Calculated properties

- Si on C's site near the interface of SiO2 on 4H-SiC(11-20), 3.7 Å into the 4H-SiC from interface 2, at a site bonded to 4 Si: HSE06 (remark: one site in one model; its depth differs with its charge) M<sub>tot</sub> (spin) for charge state +3 1 μ_B, shortest bond length of the Si atom, to C, charge state +3 1.879 Å, intrinsic atomic orbital charge, Si atom, q = +3 0.74 e, Hirshfeld spin on the main spin-bearing atom, Si, q = +3 0.16 μ_B
- V_O + N near the interface of a-SiO<sub>2</sub> on a-InGaZnO<sub>4</sub> (model 2), 0.5 Å into the amorphous InGaZnO4 from interface 2: HSE06 (remark: one site in one model) M<sub>tot</sub> (spin) for charge state +2 1 μ_B, shortest bond length of the N atom, to O, charge state +2 1.367 Å, intrinsic atomic orbital charge, N atom, q = +2 -0.56 e, Hirshfeld spin on the main spin-bearing atom, N, q = +2 0.73 μ_B